First-principles data

r2SCAN predicts that an O atom (bonded to 1 Ga and 2 Zn; 3.99 Å from the defect) at interstitial H (charge -1; as a hydroxyl; nearest metals Ga at 2.5 Å, Ga at 2.5 Å, Zn at 2.9 Å, Ga at 3.0 Å and Ga at 3.2 Å) in amorphous Ga-Zn-O with Ga:Zn = 2:1 (remark: not checked against measurements; a learned potential made the glass; metals trap two of the electrons, and in HSE06 such forms are almost never as stable as charge +1; includes a lasting rearrangement of the glass; without the cell's charged background, about 0.2 eV higher per unit of positive charge; with the core hole its sign may differ) has an initial-state O 1s binding-energy shift (relative to its element's mean in the defect-free film) of -0.23 eV and an initial-state O 1s binding-energy shift (relative to the same atom without the defect) of -0.03 eV. HSE06 ΔSCF on r2SCAN geometries predicts that the F-Zn pair (F_O–Zn_Al) in α-Al2O3 (charge 0, atom: Al with 5 O at 1.84 to 1.95 Å and 1 F at 1.89 Å, 1.9 Å from the defect) (remark: such values missed their lab check, which had only other elements) has a core-level Al 2p binding-energy shift (relative to the perfect crystal) of 0.43 eV. rev-vdW-DF2 gives the reaction Ni(iPr-amd)2(g) + 4 SiH2I2(g) → NiSi2(s) + 2 CH3CH(CH3)NC(CH3)NC(CH3)CH3(g) + 2 SiI4(g) + 5 H2(g) (iPr-amd: N,N'-diisopropylacetamidinate) (remark: this method missed its lab check, putting depositions too far uphill) an electronic reaction energy of -0.63 eV, a reaction free energy with each gas at 1 bar (200 °C) of -3.36 eV, a reaction free energy with each gas at 1 bar (300 °C) of -3.84 eV and a reaction free energy with each gas at 1 bar (400 °C) of -4.32 eV. rev-vdW-DF2 predicts that a single W adatom on β-Si3N4(0001) with 6.0 Si-H and 6.0 NH per nm² (adsorbate–surface reactions permitted) (remark: the same calculation in r2SCAN+rVV10 missed its lab check; it reacts with the surface, and a lower structure may well be missing) has a binding energy against the free atom (positive if bound) of 3.27 eV. r2SCAN on r2SCAN+rVV10 geometries predicts that a freestanding (011)-oriented HfO2 thin film 8 cation layers thick, cut from the ferroelectric orthorhombic Pca2_1 phase (polar axis [001], NH occupying surface O sites at a coverage of 1 per 37 Å² on each face) (remark: not checked against measurements; includes the effect of the field from its faces' net charge; it may have no barrier to the lower form; only metastable) has an excess energy per surface area (mean of both faces, relative to the crystal and free NH3 and H2O at 0 K) of 2.358 J/m² and an energy relative to the bulk monoclinic (P21/c) phase and free NH3 and H2O at 0 K of 744.8 meV per cation. HSE06 (partly with r2SCAN force constants) + T-matrix and Boltzmann transport predicts that an O interstitial defect (O_i) in AlSb (space group F-43m) (defects of charge -2, ignoring scattering from mobile carriers) (remark: the same calculation in r2SCAN missed its lab check on dopants that give free carriers; the defect's scattering is probably a little low) has a threshold defect concentration (lowering the lattice thermal conductivity at 300 K by 10%) of 1.8e+18 cm⁻³ and a threshold defect concentration (lowering the lattice thermal conductivity at 300 K by 50%) of 2.6e+19 cm⁻³. r2SCAN+rVV10 predicts that P21/c HfO2 with 12.5% of the cations replaced by Nd, charge-balanced by O vacancies at 3.12% site concentration (cell and ions relaxed to zero stress, single Hf28Nd4O62 SQS cell) has a mean Bader charge of Nd of 2.20 e, a mean Bader charge of Hf of 2.71 e and a mean Bader charge of O of -1.37 e. PBEsol predicts that the band of the Si-O stretch of O bonded to Hf and Si (mixed with the Hf-O stretch of O bonded to Hf and Si; motion of the slab's own bonds; one mode per cell) at the reacting site before the step O-Hf(C5H5)(NMe2)2* → O-HfH(C5H5)(NMe2)* + MeN=CH2 (earlier: HfCp(NMe2)3 binds at O-H and loses NMe2 as HNMe2) on α-cristobalite SiO2(101) surface with 4.9 single silanol groups per nm² (in-plane cell area of 1.6 nm²) (remark: not checked against measurements) has an infrared intensity (per cell, field normal to the surface) of 140 km/mol. PBEsol ΔSCF on r2SCAN+rVV10 geometries gives an F atom (in F4W; bonded to W, and to Al of the surface; one of 2 alike) of reacted WF6 (split into F4W (on Al and N) and 2 × F (on Al)) on clean AlN(10-10) slab (areal coverage of 1.08 per square nanometer) (remark: its lab check passed, but had no case like this; other products may be lower) a core-level F 1s binding energy (from the vacuum level of the adsorbate-free surface, calibrated to one measured line) of 690.62 eV. r2SCAN molecular dynamics gives one impact of a neutral 15 eV He atom on clean W(100) (normally incident, aimed 1.63 Å from a top-layer W atom and 1.06 Å from one 1.5 Å deep, substrate temperature 0 K, depths relative to the highest substrate atom, negative above it) (remark: one trajectory, not a mean) a distance from the projectile to its nearest atom (at 16.3 fs) of 1.31 Å, a distance from the projectile to its nearest atom (at 20 fs) of 1.55 Å, a distance from the projectile to its nearest atom (at 23.6 fs) of 1.18 Å, a distance from the projectile to its nearest atom (at 32.7 fs) of 1.38 Å, a distance from the projectile to its nearest atom (at 69 fs) of 1.63 Å and a distance from the projectile to its nearest atom (at 100.7 fs) of 1.52 Å. r2SCAN predicts that Li incorporated on the Si sublattice (Li_Si) in Ti5Si3 (space group P6_3/mcm) (remark: not checked against measurements) has a solution energy (against bulk Li and bulk Si) of 3.60 eV. optB88-vdW//rev-vdW-DF2 gives the reaction Ti(CH3CH(CH2)CH3)F3* + H* → TiF3* + CH3CH(CH3)CH3* on Al-terminated γ-TiAl(110) (remark: the same calculation in rev-vdW-DF2 missed its lab check; a much lower path may exist) an activation barrier from the separately adsorbed reactants of 1.23 eV. PBE0-D3(BJ)/SMD//B3LYP-D4 gives aqueous-phase scission of the silicon–oxygen bond in SiF3-OSiH3 (a molecular model for SiO2) by the F⁻ ion (with 3 extra explicit water molecules and 1 M etchant, via an associative route) (remark: this method missed its lab check; no saddle was found, so a constrained structure stands in for it; in ωB97M-V/SMD it lies below a neighboring minimum, so is no barrier from that side) a Gibbs energy of the first transition state relative to the separated reactants (Si-F forms, 25 °C) of 30.9 kJ/mol. optB86b-vdW on r2SCAN geometries predicts that dissolved Pt in TaC (space group Fm-3m) (element-rich limits at μ_i = μ_i(pure element) or where a vacancy formation energy reaches zero, other compounds neglected) (remark: not checked against measurements) has an equilibrium activation energy of diffusion as an interstitial, from its most stable site (Ta-rich) of 7.97 eV and an equilibrium activation energy of diffusion as an interstitial, from its most stable site (C-rich) of 7.52 eV. optB88-vdW//rev-vdW-DF2 predicts that the reaction CNH2* → NH2* + C* on Si-terminated HfSi(210) (axes b < c < a) (remark: the same calculation in rev-vdW-DF2 missed its lab check) has an activation barrier from the adsorbed reactant of 1.43 eV. transition-state theory on HSE06-D3(BJ)//r2SCAN+rVV10 (no better than guessing on published processes) gives the initial uptake of bis(ethylcyclopentadienyl)ruthenium after the inhibitor aniline (100 Pa; a full layer wherever it stays) on (100)-oriented Cu2O carrying 5.6 OH/nm² in bridge sites (simulating copper's native oxide) relative to methyl-capped amorphous SiO2 carrying 2.8 Si-CH3 and 1.4 residual OH per nm² (simulating SiOCH) (precursor partial pressure 10 Pa) (remark: r2SCAN+rVV10 missed its lab check on sticking probabilities; first steps on ideal surfaces, not a film's selectivity; one patch of a glass that a learned potential made; the slab may have a lower form; this approach missed its lab check on selectivity; uptake on SiOCH is rough; uptake on oxidised Cu is rough) a log10 of the uptake rate on oxidised Cu over that on SiOCH (250 °C) of -16.0 and a log10 of the uptake rate on oxidised Cu over that on SiOCH (350 °C) of -14.1. DD-PBE0 predicts that interstitial O in amorphous InGaZnO4 (at a site where it rests at charge 0 as a peroxide ion, with O bonded to Ga at 1.96 Å, Zn at 2.07 Å, In at 2.38 Å, and O bonded to Ga at 2.05 Å, Ga at 2.12 Å, In at 2.38 Å, Fermi level at the conduction band minimum, against ½O2) (remark: a learned potential made the glass; not checked against measurements, and a related check on crystals missed; a single hole may be bound too weakly; one site in one model; includes a lasting rearrangement of the glass) has a formation energy (charge -1) of -0.28 eV. HSE06-D3(BJ)//r2SCAN+rVV10 predicts that the etch step (*Ge)GeF3 + H2O(g) → *GeH + GeF3(OH)(g) (H2O breaking the last Ge-Ge back bond; once the site has reacted with 2 HF) on Ge(100)-(2×1), with one H on each dimer atom (1.28 nm² cell) (remark: r2SCAN+rVV10 missed its lab check on barriers) has an activation barrier (from the adsorbed state) of 2.33 eV and a transition-state energy (relative to the separated reactants) of 2.03 eV. PBE0-D3(BJ)/SMD//B3LYP-D4 predicts that the oxidative attack of peracetic acid on the Ge–Si bond of Ge(OH)3–SiH3 (a cluster mimicking SiGe) in aqueous medium (1 M etchant, +3 explicit H2O, multi-step oxidation) (remark: this method missed its lab check; in ωB97M-V/SMD it lies below a neighboring minimum, so is no barrier from that side) has a Gibbs energy of the third transition state relative to the separated reactants (Ge-Si breaks, 25 °C) of 69.8 kJ/mol. HSE06 on r2SCAN geometries gives GaAs (F-43m) with Si on 3.12% of the As sites (6.9×10²⁰ cm⁻³) (periodic array of neutral dopants, at the undoped r2SCAN lattice, no spin-orbit coupling) (remark: not checked against measurements) a number of free holes per dopant of 1 and a computed band gap of the undoped host of 1.304 eV. RPBE//r2SCAN+rVV10 gives the reaction PH2* → PH* + H* (decomposition of an adsorbed fragment; the group's H moves to a surface Si atom that is two bonds from its site, and its P atom bonds to a surface Si atom that is two bonds from its site) at the two atoms of one dimer (Si-PH2 and Si-H) on otherwise clean Si(001)-2×1, strained by +3.0% in its plane (2.51 nm² cell) (remark: r2SCAN+rVV10 missed its lab check on barriers; a bare dimer is flat rather than buckled in some state; a spin crossing wasn't calculated; its electronic state is in doubt; on this stretched face a flat dimer may be lower) an activation barrier (from the start of the path) of 0.80 eV and an overall barrier (largest rise from any state to a later one) of 1.15 eV. r2SCAN gives an O atom (bonded to 3 In and 1 Zn; 3.92 Å from the defect) at interstitial H (charge +1; as a hydroxyl; nearest metals Zn at 2.3 Å, In at 2.6 Å, In at 2.8 Å, In at 2.9 Å and Zn at 3.2 Å) in amorphous In-Zn-O with In:Zn = 1:2 (remark: such values missed their lab check; a learned potential made the glass) a quadrupole coupling C_Q of ¹⁷O of -2.86 MHz and a field-gradient asymmetry η of 0.34. HSE06 on r2SCAN geometries predicts that a Zn atom (bonded to 5 O at 1.97 to 2.44 Å) in amorphous In-Zn-O with In:Zn = 1:3 (pristine, quenched model 2) (remark: such values missed their lab check; a learned potential made the glass) has a quadrupole coupling C_Q of ⁶⁷Zn of 10.3 MHz. r2SCAN-D4//ωB97X-D3(BJ) gives dissociative electron attachment to gas-phase NiF(OH) yielding Ni(OH)⁻ + F (remark: not checked against measurements; a ground state's spin is unsure) a thermochemical threshold energy at 0 K of 4.14 eV.